When KErO2 (space group R-3m, no. 166) is calculated with DFT-LDA (remark: doubtful), the near-Fermi-level density of states (DOS, window half-width ≈ 0.4 eV) is 2.004 states/eV per atom. We ran optB86b-vdW on SnTe2 (space group P63mc, no. 186) (remark: doubtful: it includes the strain energy of another functional's geometry) and found that its heat of formation is -0.13 eV per atom. When LaCoIn2Bi (space group P4/mmm) is calculated with vdW-DF, the elastic stiffness coefficient c33 is 75.24 GPa, the elastic stiffness coefficient c44 is 15.73 GPa, the Hill-averaged Poisson ratio is 0.346, the longitudinal sound speed in the polycrystalline material is 3.122 km/s, the transverse sound velocity v_t of the polycrystalline aggregate is 1.516 km/s and the Debye temperature derived from elastic moduli is 166.8 K. When HfPtCo2Ni2 (space group Imm2, no. 44) ((3,3) superlattice) is calculated with DFT (PBEsol), the Co–neighbour distance averaged over the 6 closest atoms is 2.358 Å. We ran B3LYP on chalcopyrite CuBSe2 (space group I-42d, no. 122) and found that its calculated band-gap energy is 2.94 eV. When TiCo2Al2 (space group R3m, no. 160) is calculated with r2SCAN meta-GGA, the calculated band-gap energy is 0.00 eV. When Cu6TiIn (space group P21/m, no. 11) ((2,2) superlattice) is calculated with r2SCAN meta-GGA, the Ti–neighbour distance averaged over the 12 closest atoms is 2.637 Å and the In–neighbour distance averaged over the 12 closest atoms is 2.691 Å. When Hf2Fe2Ir2AlGa (space group P-4m2, no. 115) ((1,1) superlattice) is calculated with LAK (remark: doubtful: it includes the strain energy of another functional's geometry), the heat of formation is -0.59 eV per atom. When ZnCdC2N4 (space group R-3m, no. 166) ((2,2) superlattice) is calculated with DFT (PBEsol), the calculated band-gap energy is 2.13 eV. When ScHfN2 (space group P4/mmm) is calculated with r²SCAN-L, the near-Fermi-level density of states (DOS, window half-width ≈ 0.4 eV) is 0.220 states/eV per atom. We ran DFT (PBEsol) on Ni2MnFe (space group P4/mmm, no. 123) ((1,1) superlattice) (remark: not the ground state) and found that its volume per atom is 10.7 Å3/atom. We ran HISS on NbPtSe3Te (space group P3m1, no. 156) and found that its calculated band-gap energy is 0.00 eV.